Computed values

We ran HSE06+D3(BJ) on a freestanding sheet of tetragonal Ti$_3$Se$_2$ (I4/mmm, #139) (2 layers) and found that its work function is 4.27 eV.

When the (001) face of rocksalt ScAs (10.8 Å film) is calculated with r2SCAN+SOC, the work function is 4.29 eV.